Simulation summary

monoclinic AlMgZn₁₁ (C2/m)
functional: DFT-r2SCAN
average Mg Bader charge: 1.62 e
average Zn Bader charge: -0.24 e
average Al Bader charge: 0.99 e

LiNpO2(AsO4) (P-1)
functional: r²SCAN+U
average Li Bader charge: 0.92 e
average Np Bader charge: 2.94 e
average As Bader charge: 2.86 e
average O Bader charge: -1.12 e

monoclinic CaHI₂ (C2/m)
functional: r²SCAN+rVV10
average Ca Bader charge: 1.53 e
average H Bader charge: -0.02 e
average I Bader charge: -0.75 e

tetragonal Rh₃Si₄Y₂Zn (P-4m2)
functional: DFT-r2SCAN
average Y Bader charge: 1.77 e
average Rh Bader charge: -1.54 e
average Zn Bader charge: 0.08 e
average Si Bader charge: 0.25 e

orthorhombic O₇Sm₃Ta (C222₁)
functional: DFT-r2SCAN
average Sm Bader charge: 2.21 e
average Ta Bader charge: 3.03 e
average O Bader charge: -1.38 e

Cu7Si2 (P-3m1)
functional: DFT-r2SCAN
average Cu Bader charge: -0.02 e
average Si Bader charge: 0.05 e

monoclinic CrO₆SeSr (C2)
functional: DFT-r2SCAN
average Sr Bader charge: 1.72 e
average Cr Bader charge: 2.06 e
average Se Bader charge: 2.88 e
average O Bader charge: -1.11 e

tetragonal AgAuIn (P4/nmm)
functional: DFT-r2SCAN
average Ag Bader charge: -0.12 e
average Au Bader charge: -0.54 e
average In Bader charge: 0.66 e

tetragonal Au₃CuGa₄Sr₂ (P-4m2)
functional: DFT-r2SCAN
average Sr Bader charge: 1.43 e
average Cu Bader charge: -0.29 e
average Au Bader charge: -1.18 e
average Ga Bader charge: 0.24 e

cubic CoCrGeMn (F-43m)
functional: DFT-r2SCAN
average Cr Bader charge: 0.59 e
average Mn Bader charge: 0.04 e
average Co Bader charge: -0.21 e
average Ge Bader charge: -0.42 e

ScHf3Si4 (Pm)
functional: DFT-r2SCAN
average Sc Bader charge: 1.46 e
average Hf Bader charge: 1.35 e
average Si Bader charge: -1.37 e

tetragonal AlRu₂Si (P4/mmm)
functional: DFT-r2SCAN
average Ru Bader charge: -1.48 e
average Al Bader charge: 2.11 e
average Si Bader charge: 0.84 e